Formula; Case; Functional; Remark; Result
a-In–Ga–Zn–O with cation ratio In:Ga:Zn = 1:1:4; "O atom (bonded to 1 In and 2 Zn; to 2 In and 2 Zn without the defect; 1.54 Å from the defect) at interstitial H (charge -1; as a hydroxyl; nearest metals Zn at 2.3 Å, Zn at 2.5 Å, Zn at 2.5 Å, Zn at 2.6 Å and Zn at 2.9 Å)"; HSE06 on r2SCAN geometries; "such values missed their lab check; a learned potential made the glass; metals trap two of the electrons, and in HSE06 such forms are almost never as stable as charge +1; includes a lasting rearrangement of the glass"; ¹⁷O quadrupole coupling C_Q (eQV_zz/h) 2.49 MHz
amorphous Ga-Zn-O with Ga:Zn = 1:1; "O atom (bonded to 2 Ga and 2 Zn; to 1 Ga and 2 Zn without the defect; 3.14 Å from the defect) at an O vacancy (charge +2; the missing O was bonded to 2 Ga and 1 Zn; nearest metals Zn at 1.8 Å, Ga at 2.0 Å, Ga at 2.4 Å, Ga at 3.0 Å and Zn at 3.2 Å)"; LAK on r2SCAN geometries; "such values missed their lab check; a learned potential made the glass"; ¹⁷O quadrupole coupling C_Q (eQV_zz/h) 2.35 MHz
amorphous In-Ga-Zn oxide (In:Ga:Zn = 1:4:1); "O atom (bonded to 3 Ga; 2.93 Å from the defect) at an O vacancy (charge +2; the missing O was bonded to 3 Ga; nearest metals Ga at 2.4 Å, Ga at 2.8 Å, Ga at 2.9 Å, Ga at 3.2 Å and Ga at 3.3 Å)"; HSE06 on r2SCAN geometries; "such values missed their lab check; a learned potential made the glass; includes a lasting rearrangement of the glass"; ¹⁷O quadrupole coupling C_Q (eQV_zz/h) 4.88 MHz
amorphous Ga-Zn-O with Ga:Zn = 2:1; "O atom (bonded to 3 Ga; 3.41 Å from the defect) at interstitial H (charge -1; as H on metal; nearest metals Zn at 1.6 Å, Zn at 1.7 Å, Zn at 2.8 Å, Ga at 3.0 Å and Zn at 3.1 Å)"; r2SCAN; "such values missed their lab check; a learned potential made the glass; usually not the lowest form at this charge"; "¹⁷O quadrupole coupling C_Q (eQV_zz/h) 5.20 MHz; electric field gradient asymmetry parameter 0.44"